First-principles data

At the r2SCAN level, nickel incorporated on the lithium sublattice (3-fold site) in hexagonal LiCaSn in P-6m2 (1 in 12) shows a substitution energy of 1.30 eV. According to LDA, Si substituting for Ga in CuAu-I ordered InGaAs2 in P-4m2 (1 in 8) (remark: doubtful: it includes the strain energy of another functional's geometry) has a substitution energy of 1.30 eV. At the PBE level, antimony incorporated on the germanium sublattice in trigonal ordered Ge0.2Si0.8C in P3m1 (1 in 4) (remark: doubtful) shows a substitution energy of 3.26 eV. According to r2SCAN, vanadium incorporated on the tantalum sublattice (next to 4 Fe and 4 Ta) in cubic Ta3Fe in Fm-3m (1 in 24) (remark: doubtful: it includes the strain energy of another functional's geometry) has a substitution energy of 0.21 eV. At the MACE-MPA-0 (machine-learned potential) level, nitrogen incorporated on the sulfur sublattice in monoclinic NbSnS2Se2 in P2/m (1 in 8) (remark: doubtful: it includes the strain energy of another functional's geometry) shows a substitution energy of 1.07 eV. At the PBEsol level, S substituting for P in TaNbMoP3 in R3 (1 in 12) shows a substitution energy of 0.08 eV. According to SevenNet-0 (machine-learned potential), germanium incorporated on the indium sublattice in rhombohedral ordered Sc0.5In0.5N in R-3m (under -2% of biaxial strain in the (0001) plane ({111} on the underlying cubic axes), 1 in 7) has a substitution energy of 0.92 eV. At the PBEsol level, Se substituting for N (next to 2 Hf and 4 Ti) in HfTiN2 in P4/mmm (1 in 16) shows a substitution energy of 4.00 eV. At the SevenNet-l3i5+D3(BJ) (machine-learned potential) level, antimony incorporated on the germanium sublattice in orthorhombic SnGeSi2O8 in Cmmm (1 in 4) shows a substitution energy of 1.73 eV. According to PBEsol, carbon incorporated on the boron sublattice in orthorhombic MoB4 in Immm (1 in 20) has a substitution energy of 1.82 eV. According to RPBE, antimony incorporated on the magnesium sublattice in rhombohedral ordered Mg0.5Zn0.5O in R-3m (under -1.6% of biaxial strain in the (0001) plane ({111} on the underlying cubic axes), 1 in 7) (remark: doubtful: it includes the strain energy of another functional's geometry) has a substitution energy of 7.65 eV. At the PET-OMat-S (machine-learned potential) level, nitrogen incorporated on the carbon sublattice (site 2 of 3) in rhombohedral Ta3NbC3 in R3m (1 in 12) shows a substitution energy of -0.78 eV. At the PET-MAD-S 1.6 (machine-learned potential) level, Al substituting for Si (site 2 of 3) in Sn3Ge4Si3 in Cm (1 in 9) shows a substitution energy of 0.16 eV. At the PBEsol level, silver incorporated on the cobalt sublattice in half-Heusler MnCoSb (1 in 8) (remark: doubtful: it includes the strain energy of another functional's geometry) shows a substitution energy of 1.23 eV. At the r2SCAN level, hafnium incorporated on the scandium sublattice in MgZn2-type ScOs2 (1 in 12) shows a substitution energy of -0.01 eV. At the vdW-DF-cx level, tin incorporated on the aluminum sublattice in hexagonal Zr4CdAlC2 in P-6m2 (under -0.75% of biaxial strain in the (0001) plane, 1 in 4) (remark: doubtful: it includes the strain energy of another functional's geometry) shows a substitution energy of -0.95 eV. According to PET-MAD-S 1.6 (machine-learned potential), selenium incorporated on the tellurium sublattice in trigonal Zr6FeTe2 in P31m (1 in 6) has a substitution energy of -0.58 eV. According to PBEsol, Zn substituting for Al in NbAl12 in Im-3 (1 in 24) has a substitution energy of 0.36 eV. According to PBEsol, silicon incorporated on the nitrogen sublattice (next to 3 In and 3 Sc) in trigonal Sc2InN3 in P-3m1 (1 in 12) (remark: doubtful: it includes the strain energy of another functional's geometry) has a substitution energy of 5.80 eV. According to revPBE, boron incorporated on the carbon sublattice in monoclinic Ti2C in C2/m (1 in 12) (remark: doubtful: it includes the strain energy of another functional's geometry) has a substitution energy of 1.14 eV. At the SevenNet-0 (machine-learned potential) level, indium incorporated on the germanium sublattice (site 4 of 4) in monoclinic ordered GeS0.5Te0.5 in Cm (1 in 16) (remark: doubtful: it relaxed to a cell whose proportions differ from the given one's by over 8%) shows a substitution energy of -0.48 eV. At the PET-MAD-S 1.6 (machine-learned potential) level, tantalum incorporated on the hafnium sublattice in hexagonal ordered Hf0.5Zr0.5 in P-6m2 (1 in 18) shows a substitution energy of 0.56 eV. At the LDA level, arsenic incorporated on the germanium sublattice (next to 3 Ge and 1 Si) in monoclinic ordered Si0.5Ge0.5 in P21/m (under +2% of biaxial strain in the (001) plane ({110} on the underlying cubic axes), 1 in 16) (remark: doubtful: it includes the strain energy of another functional's geometry) shows a substitution energy of 0.51 eV. According to PBE, manganese incorporated on the titanium sublattice in cubic Ta3TiC4 in Pm-3m (1 in 4) has a substitution energy of 3.08 eV.